Calculated properties

Compound & Symmetry & Case & Method & Remark & Highest zone-center phonon frequency [cm⁻¹] \\
\hline
Mn5Fe & P-62m & - & r2SCAN & without LO-TO splitting & 292 \\
cubic TaIrSi & F$\bar{4}$3m, No. 216 & -3% uniaxial strain along [111] & r2SCAN & without LO-TO splitting & 316 \\
SrIr3B2 & P6/mmm & - & SG4 & without LO-TO splitting & 656 \\
orthorhombic In$_4$NAs$_3$ & Amm2, No. 38 & - & PBEsol & without LO-TO splitting & 435 \\
LiCd2GaS4 & I-42m & -3% biaxial strain in the (001) plane & HSE03 & without LO-TO splitting & 361 \\
monoclinic SrSe$_3$ & Pc, No. 7 & - & r2SCAN & without LO-TO splitting & 258 \\
orthorhombic InAlP$_2$ & Pmmn, No. 59 & - & MACE-MPA-0 (machine-learned potential) & without LO-TO splitting & 285 \\
ZnMoN2 & P63/mmc & - & PBEsol & without LO-TO splitting & 726 \\
tetragonal SnS$_3$ & P4/mmm, No. 123 & - & PET-OMat-S (machine-learned potential) & without LO-TO splitting & 251 \\
tetragonal La$_3$O$_4$At & P4/mmm, No. 123 & - & r2SCAN & without LO-TO splitting & 509 \\
hexagonal Y$_3$RuAl$_3$Sn$_2$ & P$\bar{6}$2m, No. 189 & - & PBEsol & without LO-TO splitting & 349 \\
hcp gold & - & -1% uniaxial strain along [11-20] & r2SCAN & without LO-TO splitting & 134 \\
trigonal niobium subcarbide & P$\bar{3}$m1, No. 164 & +1.6% biaxial strain in the (10-10) plane & SevenNet-0 (machine-learned potential) & without LO-TO splitting & 528 \\
rhombohedral Ga$_7$P$_3$As$_2$Sb$_2$ & R3m, No. 160 & +2.4% shear strain between [11-20] and [0001] & PBEsol & without LO-TO splitting & 360 \\
triclinic HfScAu$_8$Zn$_2$ & P$\bar{1}$, No. 2 & at 1.5 GPa & MACE-MPA-0 (machine-learned potential) & without LO-TO splitting & 223 \\
tetragonal GdTeSe$_2$O & P4/nmm, No. 129 & - & PET-OMat-S (machine-learned potential) & without LO-TO splitting & 435 \\